Relaxed structures from a DFT study of these cases:
- B on Si's site with added H near the interface of SiO2 on Si(001) (model 2)
- B on Si's site near the interface of SiO2 on Si(001) (model 2)

They can include metastable forms and reference structures, such as a clean host or a free molecule. Learned potentials proposed many of the starting structures, and made any amorphous part.

A periodic cell (BH7O84Si166, charge -2), relaxed in r2SCAN:
258
Lattice="12.1738 0 0 0 12.1738 0 0.0833 -0.0539 29.9199" pbc="T T T"
H 12.067 8.165 0.048
Si 9.034 6.937 0.225
Si 7.004 10.738 0.555
Si 4.079 5.233 0.678
O 7.817 7.924 0.665
Si 0.908 0.407 0.833
O 8.558 5.55 0.908
H 3.495 1.227 1.083
Si 10.035 3.006 1.097
O 3.818 6.783 1.06
Si 11.129 7.744 1.105
O 2.012 11.411 1.143
Si 4.883 1.742 1.227
Si 12.174 4.091 1.235
Si 10.879 11.638 1.27
O 2.949 9.089 1.872
Si 7.282 8.832 1.953
Si 6.111 0.035 2.234
Si 8.702 4.584 2.235
Si 1.108 2.325 2.315
Si 4.708 3.744 2.377
Si 3.505 7.643 2.422
Si 9.881 1.146 2.486
Si 12.029 6.063 2.477
Si 10.956 9.646 2.474
Si 2.477 10.55 2.462
Si 6.71 4.264 3.54
Si 5.553 7.993 3.51
Si 8.991 9.179 3.623
Si 4.312 11.475 3.636
Si 7.891 0.661 3.654
Si 2.93 2.995 3.694
Si 1.769 6.669 3.72
Si 10.234 5.459 3.819
Si 0.603 10.208 3.836
Si 11.61 1.805 3.88
Si 6.093 6.119 4.899
Si 3.649 1.151 4.986
Si 7.26 2.478 5.011
Si 9.616 7.349 5.049
Si 4.9 9.688 5.041
Si 8.461 10.984 5.024
Si 2.364 4.829 5.062
Si 0.022 12.097 5.128
Si 10.932 3.653 5.152
Si 1.188 8.419 5.184
Si 4.265 5.477 6.327
Si 1.864 0.554 6.422
Si 5.435 1.844 6.39
Si 9.079 3.028 6.433
Si 7.827 6.696 6.404
Si 11.472 7.864 6.447
Si 3.065 9.058 6.446
Si 6.673 10.354 6.416
Si 10.314 11.522 6.412
Si 0.577 4.252 6.485
Si 6.068 0.015 7.747
Si 9.714 1.182 7.761
Si 1.23 2.391 7.778
Si 4.793 3.668 7.769
Si 8.467 4.87 7.767
Si 12.129 6.071 7.829
Si 3.615 7.221 7.801
Si 7.256 8.525 7.772
Si 10.928 9.715 7.79
Si 2.465 10.913 7.785
Si 7.899 0.584 9.113
Si 11.565 1.753 9.108
Si 6.648 4.248 9.114
Si 10.302 5.437 9.146
Si 5.431 7.924 9.125
Si 9.098 9.105 9.129
Si 0.626 10.282 9.126
Si 4.26 11.611 9.134
Si 2.918 3.193 9.191
Si 1.812 6.5 9.203
B 2.156 4.781 10.233
Si 3.626 1.285 10.473
Si 7.276 2.399 10.466
Si 10.954 3.582 10.459
Si 6.15 6.127 10.464
Si 9.757 7.31 10.491
Si 1.259 8.45 10.487
Si 4.867 9.779 10.488
Si 8.528 10.944 10.489
Si 0.03 12.11 10.502
H 3.17 5.133 11.011
Si 0.712 4.281 11.591
Si 9.119 2.959 11.805
Si 7.933 6.732 11.848
Si 11.583 7.934 11.849
Si 6.701 10.373 11.845
Si 1.863 0.573 11.87
Si 5.473 1.794 11.859
Si 3.049 9.178 11.856
Si 10.371 11.499 11.867
Si 4.528 5.563 12
Si 12.179 6.026 13.05
Si 1.268 2.499 13.062
Si 8.511 4.821 13.086
Si 9.726 1.142 13.2
Si 4.96 3.641 13.214
Si 3.726 7.377 13.182
Si 7.366 8.603 13.213
Si 11.003 9.718 13.311
Si 2.446 10.948 13.333
Si 6.048 12.136 13.259
Si 11.633 1.829 14.404
Si 10.319 5.424 14.417
Si 1.81 6.732 14.351
Si 3.09 3.038 14.471
Si 5.551 7.979 14.537
Si 7.89 0.527 14.595
Si 6.783 4.255 14.552
Si 9.159 9.166 14.69
Si 4.282 11.502 14.744
Si 0.622 10.35 14.752
Si 2.568 4.985 15.671
Si 10.997 3.609 15.759
Si 6.39 6.202 15.815
Si 9.442 7.106 15.841
Si 3.692 1.294 15.944
Si 7.442 2.441 15.883
Si 12.19 0.17 15.977
Si 1.179 8.347 15.954
Si 4.889 9.591 16.138
Si 8.522 10.99 16.147
O 7.914 6.646 16.433
Si 0.637 4.492 16.929
Si 4.247 6.037 17.017
Si 11.515 7.285 17.112
Si 10.15 0.286 17.224
Si 5.584 1.989 17.198
Si 9.398 2.605 17.186
Si 1.821 0.923 17.326
Si 3.231 8.223 17.279
O 12.156 5.856 17.604
Si 6.779 9.978 17.554
O 5.318 3.332 18.083
H 2.175 11.97 18.229
O 6.008 0.86 18.287
Si 1.472 3.007 18.492
O 11.35 8.075 18.525
O 9.188 3.383 18.655
Si 4.271 4.41 18.686
O 3 8.516 18.895
O 2.894 3.618 19.048
Si 6.044 11.61 19.031
O 9.925 10.168 19.175
Si 7.296 8.407 19.35
O 8.848 7.853 19.438
Si 10.517 11.662 19.376
O 6.275 7.13 19.504
Si 10.26 8.646 19.541
O 4.555 11.344 19.64
O 0.478 2.927 19.783
O 12.083 11.672 19.862
O 4.888 4.937 20.093
Si 8.93 3.222 20.244
O 7.068 11.716 20.295
O 7.912 1.997 20.503
Si 2.945 8.319 20.497
O 9.672 0.089 20.631
Si 5.392 6.365 20.644
H 7.073 9.207 20.579
O 2.348 0.028 20.815
Si 8.149 0.486 21.023
O 10.327 2.902 20.992
O 8.26 4.511 20.977
O 4.086 7.268 21
O 1.453 7.885 20.956
O 10.989 8.665 20.979
Si 3.666 11.257 20.977
Si 11.916 2.754 21.196
O 3.23 9.729 21.222
Si 0.768 12.101 21.174
Si 12.203 7.901 21.725
O 0.185 1.31 21.773
O 11.706 6.367 21.814
O 6.318 5.998 21.937
O 4.558 11.699 22.244
O 0.161 3.85 22.295
Si 7.347 4.79 22.3
O 0.662 10.977 22.306
H 7.995 0.375 22.477
O 6.592 3.414 22.742
Si 12.015 5.278 22.953
O 0.122 8.623 23.186
O 8.247 5.218 23.587
Si 12.223 10.201 23.564
O 4.963 1.575 23.744
O 1.146 5.796 23.73
Si 4.596 0.008 23.776
O 10.709 10.739 23.787
O 10.815 5.277 24.02
Si 6.114 2.64 24.085
O 3.139 11.923 24.434
Si 9.422 4.778 24.62
O 5.708 11.404 24.639
O 9.544 3.163 24.732
O 7.327 1.844 24.822
O 8.2 10.63 24.765
O 0.96 10.493 24.879
O 3.233 5.207 25.01
O 5.596 6.353 24.955
O 6.309 8.879 24.951
Si 9.721 11.084 25.023
O 5.491 3.743 25.078
O 9.659 0.527 25.229
Si 1.651 5.399 25.198
Si 8.827 1.904 25.445
Si 6.722 10.388 25.356
Si 4.74 5.092 25.502
Si 2.381 10.979 25.5
O 0.973 3.97 25.604
Si 6.037 7.6 25.884
O 3.306 9.707 25.879
O 9.193 5.449 26.079
O 1.285 6.614 26.208
O 10.299 10.162 26.215
O 2.909 2.475 26.581
O 7.373 7.241 26.716
O 0.449 1.55 26.814
Si 1.365 2.912 26.779
O 4.845 7.906 26.931
O 2.143 11.752 26.895
O 8.756 2.219 27.023
O 6.672 10.529 26.983
O 4.722 5.155 27.115
H 3.608 2.648 27.222
Si 8.266 6.018 27.283
Si 3.724 9.002 27.289
O 12.01 8.499 27.49
Si 1.085 7.429 27.601
Si 11.111 9.868 27.574
Si 0.89 0.228 27.681
O 7.286 4.809 27.759
O 11.99 11.206 27.836
O 2.416 8.304 27.931
O 5.412 2.914 28.089
O 1.097 3.701 28.144
O 5.507 0.297 28.248
Si 5.753 4.506 28.166
O 4.412 10.063 28.309
Si 5.835 10.869 28.368
O 9.254 0.14 28.492
Si 8.861 1.712 28.543
O 9.134 6.59 28.525
O 0.913 6.279 28.74
O 9.983 9.784 28.753
Si 5.847 1.668 29.056
O 1.251 0.738 29.173
O 7.442 1.83 29.297
Si 1.288 4.781 29.316
O 9.871 2.638 29.394
O 5.468 5.131 29.615
Si 9.369 11.086 29.594
O 2.869 4.703 29.729

A periodic cell (BH7O84Si166, charge -1, net moment 1 μB), relaxed in r2SCAN:
258
Lattice="12.1738 0 0 0 12.1738 0 0.0833 -0.0539 29.9199" pbc="T T T"
H 12.086 8.172 0.056
Si 9.045 6.94 0.218
Si 7.012 10.741 0.554
Si 4.09 5.239 0.676
O 7.825 7.922 0.667
Si 0.914 0.406 0.831
O 8.576 5.558 0.918
H 3.505 1.225 1.105
Si 10.042 3.003 1.099
O 3.838 6.789 1.064
Si 11.139 7.748 1.101
Si 4.891 1.747 1.23
Si 0.005 4.092 1.23
O 2.022 11.416 1.151
Si 10.887 11.638 1.27
Si 7.291 8.832 1.949
O 2.961 9.092 1.885
Si 6.119 0.038 2.232
Si 8.709 4.584 2.235
Si 1.113 2.329 2.309
Si 4.715 3.747 2.378
Si 3.515 7.643 2.422
Si 9.889 1.144 2.489
Si 12.034 6.063 2.473
Si 10.968 9.647 2.475
Si 2.487 10.554 2.465
Si 6.715 4.266 3.543
Si 5.561 7.993 3.515
Si 9.004 9.18 3.626
Si 4.324 11.479 3.639
Si 7.898 0.66 3.655
Si 2.935 2.998 3.693
Si 1.775 6.668 3.716
Si 10.244 5.456 3.821
Si 0.613 10.212 3.839
Si 11.619 1.804 3.879
Si 6.1 6.119 4.904
Si 3.652 1.154 4.99
Si 7.265 2.477 5.014
Si 4.906 9.69 5.044
Si 8.466 10.984 5.026
Si 2.366 4.83 5.064
Si 9.615 7.344 5.051
Si 0.026 12.098 5.133
Si 10.94 3.649 5.154
Si 1.199 8.421 5.183
Si 4.268 5.474 6.325
Si 1.868 0.553 6.427
Si 5.437 1.845 6.389
Si 9.085 3.028 6.431
Si 7.829 6.698 6.407
Si 11.478 7.87 6.441
Si 3.074 9.055 6.447
Si 6.679 10.355 6.416
Si 10.315 11.525 6.409
Si 0.581 4.254 6.485
Si 6.068 0.013 7.747
Si 9.716 1.181 7.761
Si 1.231 2.391 7.775
Si 4.792 3.668 7.77
Si 8.469 4.868 7.768
Si 12.127 6.074 7.823
Si 3.618 7.217 7.802
Si 7.258 8.526 7.776
Si 10.927 9.715 7.787
Si 2.468 10.91 7.783
Si 7.9 0.583 9.113
Si 11.565 1.756 9.109
Si 6.651 4.247 9.12
Si 10.299 5.441 9.146
Si 5.433 7.922 9.13
Si 9.098 9.108 9.13
Si 0.626 10.281 9.125
Si 4.26 11.61 9.134
Si 2.918 3.191 9.194
Si 1.813 6.5 9.202
B 2.156 4.776 10.242
Si 3.623 1.283 10.472
Si 7.276 2.396 10.466
Si 10.945 3.585 10.458
Si 6.151 6.127 10.466
Si 9.755 7.312 10.49
Si 1.255 8.447 10.484
Si 4.862 9.779 10.489
Si 8.524 10.944 10.488
Si 0.028 12.109 10.501
H 3.156 5.114 11.02
Si 0.706 4.279 11.593
Si 9.116 2.959 11.804
Si 11.576 7.934 11.847
Si 6.697 10.373 11.842
Si 1.86 0.572 11.869
Si 5.468 1.796 11.854
Si 7.941 6.736 11.852
Si 3.044 9.179 11.853
Si 10.368 11.5 11.864
Si 4.523 5.569 11.996
Si 12.173 6.026 13.048
Si 1.259 2.496 13.06
Si 8.512 4.821 13.089
Si 9.722 1.141 13.2
Si 4.949 3.642 13.212
Si 3.717 7.379 13.182
Si 7.362 8.605 13.216
Si 10.996 9.718 13.31
Si 2.44 10.946 13.333
Si 6.041 12.137 13.258
Si 11.627 1.827 14.406
Si 10.317 5.424 14.42
Si 1.805 6.732 14.353
Si 3.078 3.044 14.47
Si 5.544 7.985 14.538
Si 7.885 0.525 14.593
Si 6.777 4.256 14.551
Si 9.154 9.167 14.694
Si 4.276 11.505 14.743
Si 0.614 10.351 14.75
Si 2.56 4.986 15.674
Si 10.99 3.608 15.759
Si 6.381 6.205 15.812
Si 9.436 7.107 15.842
Si 3.679 1.296 15.939
Si 7.433 2.437 15.876
Si 12.18 0.167 15.978
Si 1.173 8.348 15.952
Si 4.881 9.594 16.136
Si 8.513 10.99 16.148
O 7.907 6.645 16.422
Si 0.629 4.49 16.932
Si 4.24 6.04 17.017
Si 11.507 7.288 17.113
Si 10.141 0.282 17.227
Si 5.574 1.99 17.192
Si 9.388 2.606 17.186
Si 1.813 0.92 17.326
Si 3.224 8.227 17.279
O 12.146 5.857 17.597
Si 6.773 9.978 17.551
O 5.316 3.34 18.068
H 2.171 11.962 18.22
O 5.994 0.859 18.277
Si 1.467 3.005 18.495
O 11.345 8.083 18.519
O 9.178 3.384 18.649
Si 4.269 4.409 18.685
O 2.994 8.519 18.892
O 2.893 3.614 19.037
Si 6.034 11.612 19.029
O 9.913 10.168 19.175
Si 7.292 8.402 19.348
O 8.844 7.849 19.426
Si 10.51 11.659 19.383
O 6.267 7.129 19.498
Si 10.254 8.646 19.542
O 4.548 11.341 19.636
O 0.476 2.925 19.782
O 12.077 11.67 19.859
O 4.887 4.935 20.088
Si 8.923 3.223 20.242
O 7.066 11.717 20.284
O 7.906 1.997 20.494
Si 2.939 8.319 20.497
O 9.665 0.089 20.634
Si 5.388 6.364 20.644
H 7.073 9.208 20.573
O 2.342 0.025 20.808
O 1.446 7.889 20.949
Si 8.14 0.488 21.021
O 10.323 2.9 20.982
O 8.255 4.512 20.974
O 4.078 7.264 20.992
O 10.983 8.661 20.977
Si 3.661 11.257 20.977
Si 11.91 2.751 21.197
O 3.23 9.727 21.222
Si 0.764 12.098 21.174
Si 12.199 7.9 21.724
O 0.178 1.306 21.77
O 11.707 6.365 21.811
O 6.315 5.998 21.934
O 4.556 11.702 22.24
O 0.155 3.847 22.294
Si 7.346 4.791 22.3
O 0.659 10.973 22.305
H 7.979 0.377 22.474
O 6.593 3.414 22.744
Si 12.015 5.277 22.951
O 0.119 8.621 23.184
O 8.249 5.222 23.583
Si 12.223 10.198 23.564
O 4.964 1.574 23.745
O 1.149 5.792 23.726
Si 4.595 0.008 23.776
O 10.71 10.739 23.79
O 10.818 5.279 24.02
Si 6.115 2.64 24.087
O 3.139 11.92 24.433
Si 9.423 4.781 24.616
O 5.706 11.403 24.639
O 9.543 3.166 24.732
O 7.327 1.844 24.827
O 8.2 10.635 24.77
O 0.961 10.488 24.879
O 3.235 5.211 25.015
O 5.603 6.351 24.959
O 6.313 8.879 24.957
Si 9.722 11.087 25.025
O 5.491 3.741 25.081
O 9.662 0.53 25.233
Si 1.651 5.4 25.196
Si 8.828 1.906 25.445
Si 6.723 10.39 25.356
Si 4.742 5.092 25.502
Si 2.382 10.977 25.499
O 0.974 3.971 25.608
Si 6.041 7.6 25.887
O 3.31 9.707 25.883
O 9.195 5.452 26.076
O 1.282 6.614 26.207
O 10.299 10.168 26.222
O 2.911 2.46 26.572
O 7.374 7.243 26.725
O 0.449 1.551 26.819
Si 1.372 2.909 26.776
O 4.848 7.904 26.934
O 2.143 11.749 26.896
O 8.759 2.222 27.025
O 6.671 10.533 26.987
O 4.725 5.154 27.118
H 3.618 2.649 27.199
Si 8.27 6.018 27.28
Si 3.725 8.998 27.289
O 12.011 8.499 27.496
Si 1.086 7.428 27.598
Si 11.116 9.869 27.575
Si 0.892 0.227 27.68
O 7.294 4.808 27.763
O 11.992 11.207 27.847
O 2.418 8.3 27.933
O 5.419 2.913 28.091
O 1.119 3.696 28.147
Si 5.76 4.505 28.163
O 5.502 0.292 28.263
O 4.412 10.056 28.317
Si 5.831 10.865 28.367
O 9.264 0.144 28.498
Si 8.864 1.714 28.542
O 9.142 6.587 28.525
O 0.914 6.278 28.741
O 9.989 9.782 28.759
Si 5.851 1.668 29.055
O 1.255 0.737 29.175
O 7.445 1.823 29.303
Si 1.296 4.783 29.311
O 9.869 2.641 29.401
O 5.477 5.127 29.617
Si 9.376 11.086 29.592
O 2.872 4.71 29.746

A periodic cell (BH7O84Si166), relaxed in r2SCAN:
258
Lattice="12.1738 0 0 0 12.1738 0 0.0833 -0.0539 29.9199" pbc="T T T"
H 12.123 8.172 0.058
Si 9.069 6.941 0.212
Si 7.03 10.736 0.545
Si 4.11 5.239 0.672
O 7.853 7.923 0.675
Si 0.936 0.399 0.822
O 8.609 5.564 0.93
H 3.528 1.222 1.127
Si 10.062 3.003 1.095
O 3.868 6.79 1.066
Si 11.165 7.746 1.093
Si 4.914 1.748 1.229
Si 0.025 4.091 1.221
O 2.047 11.415 1.15
Si 10.912 11.634 1.263
O 2.986 9.088 1.888
Si 7.322 8.832 1.953
Si 6.147 0.037 2.221
Si 8.736 4.585 2.239
Si 1.133 2.328 2.301
Si 4.739 3.749 2.375
Si 3.542 7.64 2.421
Si 9.925 1.142 2.484
Si 12.056 6.06 2.468
Si 10.995 9.644 2.468
Si 2.513 10.551 2.46
Si 6.738 4.267 3.541
Si 5.588 7.992 3.516
Si 7.935 0.647 3.636
Si 9.042 9.172 3.636
Si 4.353 11.473 3.626
Si 2.957 2.996 3.683
Si 1.796 6.666 3.71
Si 10.276 5.452 3.829
Si 0.637 10.205 3.832
Si 11.648 1.808 3.882
Si 6.13 6.12 4.908
Si 3.679 1.149 4.971
Si 7.321 2.468 4.985
Si 4.93 9.69 5.04
Si 8.495 10.983 5.024
Si 2.393 4.828 5.057
Si 9.656 7.336 5.07
Si 0.042 12.091 5.124
Si 10.973 3.652 5.17
Si 1.222 8.416 5.179
Si 5.501 1.801 6.336
Si 4.282 5.484 6.319
Si 1.898 0.528 6.405
Si 9.111 3.029 6.437
Si 7.859 6.696 6.414
Si 3.095 9.05 6.437
Si 6.707 10.345 6.409
Si 10.337 11.529 6.413
Si 0.618 4.28 6.499
Si 11.525 7.862 6.47
Si 6.105 -0.001 7.743
Si 1.212 2.366 7.739
Si 4.929 3.654 7.685
Si 9.743 1.188 7.77
Si 8.499 4.87 7.777
Si 3.646 7.229 7.812
Si 7.279 8.522 7.777
Si 10.94 9.716 7.791
Si 2.48 10.897 7.781
Si 12.185 6.078 7.886
Si 3.137 2.83 8.974
Si 7.925 0.581 9.119
Si 11.581 1.777 9.141
Si 6.688 4.254 9.146
Si 5.463 7.905 9.135
Si 9.107 9.113 9.133
Si 0.622 10.315 9.124
Si 4.3 11.544 9.115
Si 10.32 5.456 9.162
Si 1.867 6.597 9.288
H 2.712 4.124 9.836
Si 3.692 1.156 10.526
Si 7.315 2.396 10.471
Si 11.015 3.632 10.482
Si 6.021 6.082 10.496
Si 9.704 7.306 10.5
Si 1.218 8.518 10.521
Si 4.865 9.74 10.502
Si 8.526 10.941 10.497
Si 12.2 12.123 10.517
B 2.355 5.125 10.649
Si 0.753 4.354 11.704
Si 4.087 5.478 11.731
Si 9.158 2.98 11.81
Si 7.868 6.72 11.847
Si 6.691 10.371 11.846
Si 1.848 0.581 11.89
Si 5.503 1.815 11.876
Si 11.526 7.944 11.864
Si 3.027 9.197 11.879
Si 10.361 11.508 11.877
Si 1.26 2.505 13.097
Si 4.853 3.701 13.128
Si 8.496 4.83 13.088
Si 12.133 6.073 13.117
Si 3.669 7.332 13.131
Si 9.715 1.148 13.208
Si 7.342 8.599 13.22
Si 10.971 9.727 13.33
Si 6.032 12.135 13.265
Si 2.426 10.958 13.359
Si 11.611 1.828 14.418
Si 10.275 5.434 14.449
Si 1.788 6.759 14.386
Si 3.08 3.042 14.492
Si 6.71 4.277 14.491
Si 5.504 7.955 14.5
Si 7.871 0.527 14.595
Si 9.127 9.169 14.707
Si 0.591 10.358 14.77
Si 4.266 11.51 14.754
Si 2.538 4.989 15.681
Si 7.379 2.459 15.831
Si 10.966 3.61 15.766
Si 6.347 6.202 15.802
Si 9.401 7.113 15.865
Si 12.148 0.172 15.995
Si 3.662 1.292 15.96
Si 1.148 8.362 15.986
Si 4.852 9.568 16.108
Si 8.482 10.991 16.156
O 7.866 6.643 16.419
Si 0.607 4.485 16.94
Si 4.218 6.033 17.024
Si 11.479 7.287 17.136
Si 10.098 0.291 17.235
Si 5.56 1.995 17.193
Si 9.336 2.619 17.168
Si 1.789 0.914 17.337
Si 3.206 8.226 17.291
Si 6.74 9.956 17.539
O 12.123 5.853 17.596
O 5.313 3.333 18.087
O 6.03 0.849 18.238
H 2.149 11.95 18.222
Si 1.452 2.999 18.502
O 11.324 8.064 18.549
O 9.122 3.387 18.63
Si 4.26 4.403 18.696
O 3.006 8.533 18.898
O 2.881 3.606 19.029
Si 6.016 11.61 19.011
O 9.91 10.17 19.161
O 8.822 7.861 19.444
Si 7.266 8.397 19.355
Si 10.489 11.664 19.393
O 6.248 7.119 19.497
Si 10.235 8.651 19.561
O 4.523 11.387 19.615
O 0.466 2.921 19.787
O 12.057 11.684 19.857
O 4.86 4.939 20.1
Si 8.892 3.218 20.23
O 7.058 11.7 20.255
O 7.881 1.987 20.485
Si 2.938 8.338 20.506
O 9.641 0.077 20.648
H 7.028 9.212 20.569
Si 5.371 6.365 20.655
O 2.323 0.041 20.803
O 10.301 2.89 20.947
O 1.438 7.922 20.944
Si 8.112 0.478 21.016
O 8.235 4.507 20.967
O 4.068 7.275 21.004
O 10.967 8.677 20.994
Si 3.651 11.285 20.969
Si 11.884 2.75 21.195
O 3.241 9.749 21.216
Si 0.747 12.105 21.175
Si 12.194 7.914 21.727
O 0.151 1.307 21.774
O 11.714 6.376 21.804
O 6.304 5.998 21.938
O 4.554 11.737 22.223
O 0.118 3.849 22.288
Si 7.339 4.792 22.302
O 0.655 10.972 22.298
H 7.929 0.364 22.465
O 6.591 3.416 22.75
Si 12.011 5.286 22.946
O 0.12 8.624 23.191
O 8.252 5.226 23.575
Si 12.225 10.203 23.566
O 1.158 5.779 23.714
Si 4.598 0.015 23.767
O 4.966 1.58 23.76
O 10.713 10.745 23.791
O 10.819 5.301 24.021
Si 6.12 2.642 24.096
O 3.142 11.917 24.422
Si 9.426 4.79 24.61
O 5.709 11.396 24.619
O 9.55 3.175 24.727
O 7.336 1.846 24.829
O 8.207 10.644 24.769
O 0.965 10.492 24.879
O 3.243 5.211 25.015
O 5.615 6.35 24.963
O 6.326 8.878 24.954
Si 9.728 11.095 25.026
O 5.503 3.743 25.095
O 9.672 0.537 25.233
Si 1.658 5.396 25.186
Si 6.727 10.392 25.346
Si 8.839 1.914 25.441
Si 4.749 5.095 25.505
Si 2.389 10.977 25.492
O 0.98 3.97 25.606
Si 6.051 7.601 25.887
O 3.317 9.707 25.878
O 9.199 5.458 26.072
O 1.284 6.612 26.195
O 10.305 10.177 26.225
O 2.921 2.452 26.555
O 7.381 7.249 26.735
O 0.458 1.55 26.82
Si 1.385 2.904 26.766
O 4.856 7.906 26.933
O 2.156 11.749 26.891
O 8.773 2.228 27.024
O 6.671 10.54 26.978
O 4.73 5.156 27.123
H 3.631 2.641 27.179
Si 8.278 6.021 27.277
Si 3.731 8.997 27.284
O 12.017 8.495 27.492
Si 1.094 7.426 27.585
Si 11.128 9.868 27.569
Si 0.905 0.224 27.675
O 7.306 4.809 27.763
O 2.424 8.297 27.927
O 12.007 11.203 27.852
O 5.432 2.912 28.088
O 1.149 3.688 28.145
Si 5.772 4.504 28.157
O 5.507 0.289 28.273
O 4.417 10.053 28.318
Si 5.834 10.862 28.358
O 9.284 0.147 28.499
Si 8.878 1.716 28.537
O 9.155 6.584 28.525
O 0.924 6.275 28.732
O 10.005 9.78 28.762
Si 5.866 1.669 29.049
O 1.274 0.735 29.172
O 7.46 1.817 29.302
Si 1.314 4.783 29.299
O 9.88 2.643 29.404
O 5.495 5.119 29.617
Si 9.394 11.087 29.586
O 2.884 4.714 29.756
